Relaxed structures from a DFT study of the step MoO2Cl2 → MoO2Cl* + Cl* on bare Rh(111)

They can include metastable forms, forms that only their symmetry keeps from distorting, and reference structures, such as a clean host or a free molecule. Many lattices were held, and may come from another functional. Learned potentials proposed many of the starting structures, and made any amorphous part.

A slab (2 Cl, 1 Mo, 2 O and 64 Rh atoms), relaxed in r2SCAN+rVV10 with the first 32 atoms held:
69
Lattice="10.7142 0 0 -5.3571 9.2788 0 0 0 20" pbc="T T F"
Rh 0 1.546 4.75
Rh 2.679 1.546 4.75
Rh 5.357 1.546 4.75
Rh 8.036 1.546 4.75
Rh -1.339 3.866 4.75
Rh 1.339 3.866 4.75
Rh 4.018 3.866 4.75
Rh 6.696 3.866 4.75
Rh -2.679 6.186 4.75
Rh 0 6.186 4.75
Rh 2.679 6.186 4.75
Rh 5.357 6.186 4.75
Rh -4.018 8.506 4.75
Rh -1.339 8.506 4.75
Rh 1.339 8.506 4.75
Rh 4.018 8.506 4.75
Rh 1.339 0.773 6.937
Rh 4.018 0.773 6.937
Rh 6.696 0.773 6.937
Rh 9.375 0.773 6.937
Rh 0 3.093 6.937
Rh 2.679 3.093 6.937
Rh 5.357 3.093 6.937
Rh 8.036 3.093 6.937
Rh -1.339 5.413 6.937
Rh 1.339 5.413 6.937
Rh 4.018 5.413 6.937
Rh 6.696 5.413 6.937
Rh -2.679 7.732 6.937
Rh 0 7.732 6.937
Rh 2.679 7.732 6.937
Rh 5.357 7.732 6.937
Rh 2.677 0.019 9.116
Rh 5.359 0.022 9.118
Rh 8.03 0.02 9.115
Rh 10.71 0.005 9.087
Rh 1.337 2.325 9.089
Rh 4.022 2.317 9.104
Rh 6.69 2.325 9.114
Rh 9.364 2.315 9.101
Rh 0.006 4.628 9.112
Rh 2.681 4.634 9.086
Rh 5.337 4.621 9.116
Rh 8.031 4.632 9.085
Rh -1.347 6.961 9.091
Rh 1.338 6.969 9.085
Rh 4.012 6.957 9.094
Rh 6.691 6.956 9.084
Rh -0.004 1.524 11.241
Rh -1.339 3.888 11.242
Rh -0.014 6.197 11.247
Rh 2.668 6.224 11.244
Rh -4.021 8.488 11.245
Rh -1.35 8.479 11.25
Rh 1.335 8.478 11.243
Rh 4.031 8.48 11.248
Rh 2.651 1.502 11.282
Rh 5.317 1.494 11.338
Rh 8.106 1.498 11.341
Rh 1.283 3.903 11.284
Rh 4.02 3.912 11.285
Rh 6.698 3.921 11.315
Rh -2.689 6.185 11.254
Rh 5.363 6.193 11.254
Cl 2.597 3.123 13.11
O 5.327 1.574 13.438
O 8.164 1.657 13.44
Mo 6.715 2.657 13.396
Cl 6.659 4.247 15.005

A slab (2 Cl, 1 Mo, 2 O and 64 Rh atoms), relaxed in rev-vdW-DF2 with the first 32 atoms held:
69
Lattice="10.7142 0 0 -5.3571 9.2788 0 0 0 20" pbc="T T F"
Rh 0 1.546 4.75
Rh 2.679 1.546 4.75
Rh 5.357 1.546 4.75
Rh 8.036 1.546 4.75
Rh -1.339 3.866 4.75
Rh 1.339 3.866 4.75
Rh 4.018 3.866 4.75
Rh 6.696 3.866 4.75
Rh -2.679 6.186 4.75
Rh 0 6.186 4.75
Rh 2.679 6.186 4.75
Rh 5.357 6.186 4.75
Rh -4.018 8.506 4.75
Rh -1.339 8.506 4.75
Rh 1.339 8.506 4.75
Rh 4.018 8.506 4.75
Rh 1.339 0.773 6.937
Rh 4.018 0.773 6.937
Rh 6.696 0.773 6.937
Rh 9.375 0.773 6.937
Rh 0 3.093 6.937
Rh 2.679 3.093 6.937
Rh 5.357 3.093 6.937
Rh 8.036 3.093 6.937
Rh -1.339 5.413 6.937
Rh 1.339 5.413 6.937
Rh 4.018 5.413 6.937
Rh 6.696 5.413 6.937
Rh -2.679 7.732 6.937
Rh 0 7.732 6.937
Rh 2.679 7.732 6.937
Rh 5.357 7.732 6.937
Rh 2.675 0.018 9.124
Rh 5.357 0.021 9.128
Rh 8.03 0.02 9.125
Rh 10.709 0.004 9.097
Rh 1.336 2.325 9.1
Rh 4.02 2.318 9.116
Rh 6.69 2.325 9.127
Rh 9.363 2.316 9.114
Rh 0.004 4.63 9.119
Rh 2.679 4.635 9.098
Rh 5.338 4.624 9.124
Rh 8.03 4.634 9.096
Rh -1.347 6.962 9.1
Rh 1.337 6.968 9.096
Rh 4.011 6.959 9.103
Rh 6.691 6.957 9.095
Rh -0.004 1.526 11.256
Rh 2.651 1.504 11.297
Rh -1.341 3.888 11.261
Rh 1.285 3.901 11.298
Rh 4.022 3.91 11.301
Rh 6.697 3.921 11.318
Rh -2.687 6.186 11.271
Rh -0.013 6.197 11.264
Rh 2.668 6.221 11.263
Rh 5.361 6.193 11.269
Rh -4.022 8.489 11.263
Rh -1.352 8.481 11.266
Rh 1.335 8.481 11.259
Rh 4.03 8.481 11.266
Rh 5.319 1.499 11.358
Rh 8.102 1.504 11.363
Cl 2.6 3.12 13.132
Mo 6.719 2.632 13.424
O 5.312 1.557 13.473
O 8.168 1.614 13.473
Cl 6.676 4.249 15.012

A slab (2 Cl, 1 Mo, 2 O and 64 Rh atoms), relaxed in PBEsol with the first 32 atoms held:
69
Lattice="10.7142 0 0 -5.3571 9.2788 0 0 0 20" pbc="T T F"
Rh 0 1.546 4.75
Rh 2.679 1.546 4.75
Rh 5.357 1.546 4.75
Rh 8.036 1.546 4.75
Rh -1.339 3.866 4.75
Rh 1.339 3.866 4.75
Rh 4.018 3.866 4.75
Rh 6.696 3.866 4.75
Rh -2.679 6.186 4.75
Rh 0 6.186 4.75
Rh 2.679 6.186 4.75
Rh 5.357 6.186 4.75
Rh -4.018 8.506 4.75
Rh -1.339 8.506 4.75
Rh 1.339 8.506 4.75
Rh 4.018 8.506 4.75
Rh 1.339 0.773 6.937
Rh 4.018 0.773 6.937
Rh 6.696 0.773 6.937
Rh 9.375 0.773 6.937
Rh 0 3.093 6.937
Rh 2.679 3.093 6.937
Rh 5.357 3.093 6.937
Rh 8.036 3.093 6.937
Rh -1.339 5.413 6.937
Rh 1.339 5.413 6.937
Rh 4.018 5.413 6.937
Rh 6.696 5.413 6.937
Rh -2.679 7.732 6.937
Rh 0 7.732 6.937
Rh 2.679 7.732 6.937
Rh 5.357 7.732 6.937
Rh 2.676 0.018 9.091
Rh 5.357 0.024 9.099
Rh 8.03 0.02 9.094
Rh 10.71 0.004 9.068
Rh 1.336 2.325 9.071
Rh 4.021 2.317 9.091
Rh 6.689 2.324 9.095
Rh 9.362 2.314 9.088
Rh 0.004 4.628 9.088
Rh 2.68 4.634 9.069
Rh 5.337 4.623 9.093
Rh 8.032 4.632 9.067
Rh -1.348 6.962 9.07
Rh 1.335 6.969 9.066
Rh 4.011 6.958 9.073
Rh 6.691 6.956 9.066
Rh -0.002 1.521 11.2
Rh 2.649 1.502 11.242
Rh -1.34 3.89 11.206
Rh 1.283 3.904 11.242
Rh 4.02 3.914 11.249
Rh -2.688 6.186 11.212
Rh -0.016 6.198 11.204
Rh 2.667 6.225 11.202
Rh 5.36 6.194 11.211
Rh -4.021 8.486 11.202
Rh -1.353 8.479 11.205
Rh 1.334 8.476 11.2
Rh 4.033 8.479 11.204
Rh 5.316 1.495 11.3
Rh 8.109 1.501 11.3
Rh 6.696 3.929 11.259
Cl 2.609 3.113 13.017
Mo 6.726 2.623 13.333
O 5.317 1.562 13.38
O 8.155 1.588 13.374
Cl 6.718 4.176 14.963
